First-principles data

Task: estimate the r2SCAN result for InAlF6 (P312).
Answer: ρ_calc 4.51 g/cc, signed distance to the hull of all other phases (positive above) 17 meV per atom and cohesive energy 4.73 eV/atom

Q: What does r2SCAN+U give for K2FeO4 (Pnma)?
A: The ρ_calc is 2.90 g/cc and the signed distance to the hull of all other phases (positive above) is 73 meV per atom.
In experiments on it, the density is 2.829 g/cm³.

Task: estimate the r2SCAN result for VMn5Al2Si10 (C2).
Answer: ρ_calc 5.17 g/cc and cohesive energy 4.39 eV/atom

Task: estimate the r2SCAN result for RhSn3 (Cmce).
Answer: ρ_calc 8.71 g/cc, signed distance to the hull of all other phases (positive above) 37 meV per atom, cohesive energy 4.07 eV/atom and density of states at the Fermi energy 0.29 per eV per atom

Q: What does r2SCAN give for Ba5Bi6O18 (R3)?
A: The ρ_calc is 8.16 g/cc, the signed distance to the hull of all other phases (positive above) is 24 meV per atom, the cohesive energy is 4.40 eV/atom and the density of states at the Fermi energy is 0.07 per eV per atom.

Q: What does r2SCAN give for ZrMo2 Laves phase?
A: The ρ_calc is 8.58 g/cc, the signed distance to the hull of all other phases (positive above) is -106 meV per atom, the cohesive energy is 5.78 eV/atom and the density of states at the Fermi energy is 0.50 per eV per atom.
When ZrMo2 (Fd-3m) is measured, the density is 8605 kg/m³, or 8.605 g/cm³ (C15 Laves, polycrystal, theoretical density from lattice constant, XRD).

Q: What does r2SCAN give for Cr2Rh4Ga2Al5 (R-3m)?
A: The ρ_calc is 7.05 g/cc, the cohesive energy is 4.76 eV/atom and the density of states at the Fermi energy is 0.279 per eV per atom.

Task: estimate the r2SCAN+U result for strontium molybdate (SrMoO4) (P2_1/c).
Answer: ρ_calc 4.39 g/cc and signed distance to the hull of all other phases (positive above) 62 meV per atom
When SrMoO4 (tetragonal, I41/a) is measured, the density is 4.701 g/cm³ (298 K).

Task: estimate the r2SCAN result for Mo (Pm-3n).
Answer: ρ_calc 10.04 g/cc, cohesive energy 5.52 eV/atom and density of states at the Fermi energy 0.515 per eV per atom
In the lab, Mo (Im-3m) shows a density of 10240 kg/m³ and a cohesive energy of 651 kJ/mol (enthalpy of atomization).

Q: What does r2SCAN give for Mg3Cd3In (R3)?
A: The ρ_calc is 5.69 g/cc, the signed distance to the hull of all other phases (positive above) is 42 meV per atom and the density of states at the Fermi energy is 0.33 per eV per atom.

Task: estimate the r2SCAN+rVV10 result for Sr8Sb4SeS (I-4).
Answer: ρ_calc 4.65 g/cc, signed distance to the hull of all other phases (positive above) 30 meV per atom and cohesive energy 3.89 eV/atom

Q: What does vdW-DF-cx give for Li3BeC2 (Cm)?
A: The ρ_calc is 1.36 g/cc, the signed distance to the hull of all other phases (positive above) is 80 meV per atom and the density of states at the Fermi energy is 0.11 per eV per atom.